Crystal	Space group	Case	Theory	Remark	Result
InAl₂N₃	P3m1	+2% uniaxial strain parallel to [0001]	PBEsol	-	atomic volume 12 Å^3/atom
germanium monosulfide (GeS)	P3m1	biaxially strained by -1% in the (0001) plane	r2SCAN+rVV10	-	E_strained − E_unstrained 1.614 meV atom⁻¹; average of the two in-plane principal stresses (tension taken as positive) -1.061 GPa
NbW	Cmmm	-	PBEsol	-	atomic volume 16 Å^3/atom
LaZr3	P-6m2	-	HSE06	-	E_f 0.1 eV per atom
YScAu	I4mm	-	HSE06	-	K0 71 GPa
W₃Fe₅	P4/mmm	-	EAM (force field)	-	lowest zone-centre optic mode frequency (negative when imaginary) 75.93 cm⁻¹
tantalum phosphide (TaP)	I4₁md	-	PBEsol	-	atomic volume 15 Å^3/atom
strontium orthosilicate (Sr₂SiO₄)	P2₁/m	-	revPBE0	-	K0 61 GPa
GaBN₂	P4̄m2	-	LDA	-	atomic volume 8 Å^3/atom
Mo₃WO₁₂	P1	-	HISS	doubtful	hole conductivity effective mass (directional harmonic mean) 1.458 m0
Mo₂WAl₉	Fmmm	-	SCAN	-	mean density of states in a window of roughly ±0.4 eV centred on EF 0.398 states/eV per atom
Ni₃InSi₂	P6/mmm	-	PBEsol	-	lowest zone-centre optic mode frequency (negative when imaginary) 61.22 cm⁻¹; basal-plane ρe-ph at 300 K 25.91 μΩ·cm; phonon-limited resistivity along the c axis at 300 K 8.915 μΩ·cm; total EPC strength λ 0.330; electronic mean free path ℓ at 300 K 9.976 nm
In₅Ga₂As₇	I4̄m2	-	PET-OMAD-S (machine-learned potential)	-	elastic stiffness constant C44 35.55 GPa; Poisson's ratio from the Hill-averaged bulk and shear moduli 0.291; empirical-model Hv 3.984 GPa; polycrystalline longitudinal sound velocity 4.030 km s⁻¹; transverse wave speed cT in a polycrystalline solid 2.187 km s⁻¹; Debye temperature from elastic constants 243.3 K
zinc blende beryllium oxide	-	biaxially strained by +3% in the (001) plane, cell otherwise fixed	PET-OMat-S (machine-learned potential)	-	E_strained − E_unstrained 17.90 meV atom⁻¹; average of the two in-plane principal stresses (tension taken as positive) 12.83 GPa
W₄Si₃Ge₅	Imm2	-	r2SCAN	without LO-TO splitting	ω_max(Γ) 368 cm⁻¹
Si₄C₃Ge	Pmm2	biaxially strained by -1% in the (001) plane	rev-vdW-DF2	-	atomic volume 12 Å^3/atom
Pb₄S₃Te	Amm2	-	LDA	doubtful	E_f -0.5 eV per atom
AuInPd₂	P4/mmm	-	PET-OMat-S (machine-learned potential)	-	elastic stiffness constant C11 129.8 GPa; elastic stiffness constant C12 141.1 GPa; elastic stiffness constant C13 113.5 GPa; elastic stiffness constant C33 184.0 GPa; elastic stiffness constant C44 50.10 GPa
Zn3As2O8	P-1	-	HSE06	without LO-TO splitting	ω_max(Γ) 885 cm⁻¹
MnNi₅	Cmmm	shear strain of +2.25% between the [100] and [010] directions	r2SCAN	-	magnetization M 1.2 Bohr magnetons per atom
gamma-SrRh₂As₂	-	-	r2SCAN	-	lowest zone-centre optic mode frequency (negative when imaginary) 94.28 cm⁻¹
Ti₃Nb₃Si₄	Amm2	-	optB86b-vdW	-	theoretical VBM–CBM gap 0.0 eV
Mn₂PtGe	P4/mmm	-3.6% uniaxial strain parallel to [100]	HSE06	-	mean density of states in a window of roughly ±0.2 eV centred on EF 0.319 states/eV per atom; spin polarization ratio near the Fermi energy -8.47 %; highest spin magnetic moment among all atomic sites 4.338 μB; E_strained − E_unstrained 6.679 meV atom⁻¹; axial stress under uniaxial loading (tensile positive) -3.417 GPa
Co₂AgAl	P3m1	-	HSE06	-	theoretical VBM–CBM gap 0.0 eV
BaNi₂Si₂	C2/m	-	OFR2	doubtful: it includes the strain energy of another functional's geometry	E_f -0.6 eV per atom
MoIr₇	Fm3̄m	-	PBEsol	-	lowest zone-centre optic mode frequency (negative when imaginary) 97.62 cm⁻¹; total EPC strength λ 0.358; electronic mean free path ℓ at 300 K 9.016 nm
In₂NAs	R3m	-	r2SCAN	-	theoretical VBM–CBM gap 0.0 eV
Ag2Ga2SSe3	R3m	on the lattice of In2Ga2SSe3	r2SCAN+D3(BJ)	-	mean NN distance 2.507 Å; average distance from the Ag site to its 4 nearest neighbors 2.581 Å
SrZn2TeO6	R-3	-	MACE-MPA-0+D3(BJ) (machine-learned potential)	-	E_f -1.9 eV per atom
CuIn₃Sb₂Te₂	P4̄m2	-3% uniaxial strain parallel to [100]	HISS	-	atomic volume 32 Å^3/atom
LaPdMnGe₂	I4̄m2	-	MACE-MPA-0 (machine-learned potential)	-	lowest zone-centre optic mode frequency (negative when imaginary) 74.19 cm⁻¹
Ga₂S₂Se	Cc	biaxially strained by -3% in the (001) plane	r2SCAN	-	E_strained − E_unstrained 10.39 meV atom⁻¹; average of the two in-plane principal stresses (tension taken as positive) -2.636 GPa